{"formula": "MoRu2Si", "sg": "No. 123", "xc": "PBEsol", "energy of formation [eV/atom]": -0.4}
{"formula": "chalcopyrite CdSnAs2", "sg": "I-42d", "case": "+1.6% biaxial strain in the (110) plane, other dimensions held", "xc": "r²SCAN", "lowest optical phonon at the zone centre (negative if imaginary) [cm⁻¹]": 47.34}
{"formula": "CuNiScY", "sg": "No. 216", "xc": "PBEsol", "remark": "without LO-TO splitting", "top optical phonon [cm-1]": 213}
{"formula": "Cd3LaLuSc", "sg": "No. 139", "xc": "MACE-MPA-0 (machine-learned potential)", "bulk modulus [GPa]": 55}
{"formula": "CHfSnZr", "sg": "No. 164", "xc": "HSEsol", "remark": "without LO-TO splitting", "top optical phonon [cm-1]": 607}
{"formula": "CuAu-I Ga0.5Al0.5As", "case": "1 GPa", "xc": "HSE06@PBE", "calculated smallest direct gap [eV]": 1.917}
{"formula": "AlAu6Pd", "sg": "No. 139", "xc": "PBEsol", "elastic constant C33 [GPa]": 201.3, "elastic constant C44 [GPa]": 43.37, "Poisson's ratio (Hill average)": 0.402, "longitudinal speed of sound in a polycrystal [km/s]": 3.638, "transverse speed of sound in a polycrystal [km/s]": 1.471, "elastic Debye temperature [K]": 195.5}
{"formula": "AlMoNiTa", "sg": "No. 216", "xc": "PET-OMat-S (machine-learned potential)", "lowest optical phonon at the zone centre (negative if imaginary) [cm⁻¹]": 153.4}
{"formula": "CCdScY2", "sg": "No. 123", "xc": "PET-MAD-S 1.6 (machine-learned potential)", "bulk modulus [GPa]": 81}
{"formula": "TiIrAgGa", "sg": "F-43m", "case": "on the lattice of TiIrCuGa", "xc": "r²SCAN", "mean distance to the nearest neighbour [Å]": 2.627, "mean distance from the Ag site to its 8 nearest neighbours [Å]": 2.627}
{"formula": "AsGaInP", "sg": "No. 17", "xc": "r²SCAN", "remark": "without LO-TO splitting", "top optical phonon [cm-1]": 327}
{"formula": "Al2LaPt2Zn", "sg": "No. 164", "xc": "SevenNet-l3i5 (machine-learned potential)", "bulk modulus [GPa]": 106}
{"formula": "Ca2O3Zn", "sg": "No. 71", "case": "with the lattice vectors of Sr2ZnO3", "xc": "BEEF-vdW", "lowest optical phonon at the zone centre (negative if imaginary) [cm⁻¹]": -167.3}
{"formula": "CoPSe", "sg": "No. 198", "case": "with the lattice vectors of RhPSe", "xc": "vdW-DF2", "lowest optical phonon at the zone centre (negative if imaginary) [cm⁻¹]": 122.2}
{"formula": "Cu2Ga2STe3", "sg": "C2", "case": "-1% biaxial strain in the (001) plane", "xc": "r²SCAN", "lowest optical phonon at the zone centre (negative if imaginary) [cm⁻¹]": 62.74}
{"formula": "GeTiV", "sg": "No. 139", "xc": "MACE-MPA-0 (machine-learned potential)", "volume [Å³/atom]": 15}